First-principles data

According to r2SCAN on r2SCAN+rVV10 geometries, a Cl atom (in Cl3Ti; bonded to Ti, and to Zr of the surface) of the adsorbed product of the step TiCl3* → TiCl2* + Cl* (earlier: TiCl4 dissociates at its bond to Cl) on clean m-ZrO2(-111) (surface coverage 0.75 nm⁻²) (remark: the product may have lower forms) has a ground-state QTAIM charge of Cl of -0.62 e, a Q_Bader of Cl (final state, incl. core-hole charge) of 0.05 e and a gain in QTAIM electron population of the adsorbate due to the core hole (exaggerates the charge transfer) of 0.24.